TaWMo₂S₈ (tantalum tungsten molybdenum sulfide) [Pmm2], neutral molybdenum-on-sulfur antisite (next to 2 Mo and 1 W), 24-atom cell
functional: rVV10
DOS within ~0.4 eV of EF: 0.310 states/eV per atom

copper(II) oxide (CuO) [P4₂/mmc], chlorine substitutional on oxygen, 1 in 16
functional: PBE+U
DOS within ~0.4 eV of EF: 0.517 states/eV per atom

L12 PdCu₃ [Pm3̄m], platinum substitutional on palladium, 1 in 8
functional: WC
DOS within ~0.4 eV of EF: 0.386 states/eV per atom

HfMoN₂ (hafnium molybdenum nitride) [P6̄m2], neutral nitrogen self-interstitial, 36-atom cell
functional: revPBE
DOS within ~0.4 eV of EF: 0.444 states/eV per atom

HfTa2C3 [I4/mmm]
functional: r²SCAN+D3(BJ)
DOS within ~0.4 eV of EF: 0.275 states/eV per atom

palladium silicide (Pd₂Si) [Fm3̄m], copper substitutional on palladium, 1 in 16
functional: AM05
remark: doubtful: the average over energy may be far from the value at the Fermi level itself, and can even change the other way
DOS within ~0.4 eV of EF: 0.467 states/eV per atom

Si2CGe [P3m1], neutral Ge vacancy (site 3 of 3), 36-atom cell
functional: GFN1-xTB (tight binding)
DOS within ~0.4 eV of EF: 0.169 states/eV per atom

C11b HfPd₂, under +2.4% of biaxial strain in the (001) plane
functional: DFT (PBE)
DOS within ~0.4 eV of EF: 0.552 states/eV per atom

selenium (Se) [Pbam]
functional: r²SCAN+D3(BJ)
DOS within ~0.4 eV of EF: 0.446 states/eV per atom

TaNbC₂ (tantalum niobium carbide) [C2/m]
functional: DFT (PBE)
DOS within ~0.4 eV of EF: 0.332 states/eV per atom

GaAlNAs [P3m1], neutral N vacancy, 36-atom cell
functional: PBE+D3(BJ)
DOS within ~0.4 eV of EF: 0.195 states/eV per atom

BaAl4 [I4/mmm], Si substituting for Al (5-fold site), under +1.5% of biaxial strain in the (001) plane, 1 in 20
functional: DFT (LDA)
DOS within ~0.4 eV of EF: 0.316 states/eV per atom

NbPbS₂ (niobium lead sulfide) [P6₃/mmc], tellurium substitutional on sulfur, 1 in 16
functional: DFT (r2SCAN)
DOS within ~0.4 eV of EF: 0.324 states/eV per atom

Ta₃Nb₂C₅ (tantalum niobium carbide) [R3̄m], neutral niobium-site vacancy, 40-atom cell
functional: DFT (PBE)
DOS within ~0.4 eV of EF: 0.309 states/eV per atom

Bi13O20 [I23], Sn substituting for Bi (4-fold site), 1 in 13
functional: DFT (LDA)
DOS within ~0.4 eV of EF: 0.000 states/eV per atom

TaTi₃Si₄ (tantalum titanium silicide) [Pmmm], arsenic substitutional on silicon (site 2 of 2), 25% As
functional: DFT (PBE)
DOS within ~0.4 eV of EF: 0.551 states/eV per atom

HfTi₇Si₈ (hafnium titanium silicide) [Pm], neutral silicon-site vacancy (site 1 of 8), 32-atom cell
functional: DFT (PBE)
DOS within ~0.4 eV of EF: 0.540 states/eV per atom

Ag6AsNO8 [P23]
functional: DFT (PBE)
remark: doubtful
DOS within ~0.4 eV of EF: 0.092 states/eV per atom

Ga₆N₃P₂As [P3m1], magnesium substitutional on gallium (site 1 of 6), 16.7% Mg
functional: r²SCAN+D3(BJ)
DOS within ~0.4 eV of EF: 0.141 states/eV per atom

TaMo [Cmmm], neutral Ta vacancy, 32-atom cell
functional: DFT (PBE)
DOS within ~0.4 eV of EF: 0.748 states/eV per atom

HfZr₃N₄ (hafnium zirconium nitride) [Pm3̄m]
functional: DFT (PBEsol)
DOS within ~0.4 eV of EF: 0.322 states/eV per atom
arithmetic mean of the Voigt and Reuss shear moduli: 161.8 GPa
Hill-averaged Young's modulus: 406.1 GPa
highest Γ-point phonon frequency of the simulation cell: 510.5 1/cm
formation energy referenced to the Fm3̄m phases of HfN and ZrN: 2.172 meV atom⁻¹
Poisson's ratio (Voigt–Reuss–Hill average): 0.255

Zr₂AlC MAX phase, neutral aluminum-on-zirconium antisite, 32-atom cell
functional: DFT (PBE)
DOS within ~0.4 eV of EF: 0.407 states/eV per atom

HfMoS₃Te [P3m1]
functional: rev-vdW-DF2
remark: doubtful
DOS within ~0.4 eV of EF: 0.243 states/eV per atom

Ge₂BiGaTe₅ [P3m1], bromine substitutional on tellurium (site 4 of 5), 20% Br
functional: r²SCAN+rVV10
DOS within ~0.4 eV of EF: 0.269 states/eV per atom

BiSb₃Te₆ [Cm], neutral bismuth-on-antimony antisite (site 2 of 3), 30-atom cell
functional: DFT (LDA)
DOS within ~0.4 eV of EF: 0.172 states/eV per atom

Ta₂PdS₆ (tantalum palladium sulfide), nanosheet
functional: DFT (PBEsol)
DOS within ~0.4 eV of EF: 0.147 states/eV per atom

filled skutterudite LaOs4P12 [Im-3], Te substituting for P, 1 in 24
functional: TPSS
remark: doubtful
DOS within ~0.4 eV of EF: 0.127 states/eV per atom

NbWS₄ (niobium tungsten sulfide) [P6̄m2], phosphorus substitutional on sulfur (next to 3 W), 25% P
functional: r²SCAN+rVV10
DOS within ~0.4 eV of EF: 0.138 states/eV per atom

Si7C [P-43m], neutral Cu interstitial, 32-atom cell
functional: DFT (PBE)
remark: doubtful
DOS within ~0.4 eV of EF: 0.152 states/eV per atom

bcc vanadium, neutral vacancy, 32-atom cell
functional: DFT (r2SCAN)
DOS within ~0.4 eV of EF: 1.411 states/eV per atom

CsAgF₃ perovskite [I4/mcm]
functional: DFT (PBE)
DOS within ~0.4 eV of EF: 0.240 states/eV per atom

body-centered cubic niobium metal
functional: DFT (r2SCAN)
DOS within ~0.4 eV of EF: 1.352 states/eV per atom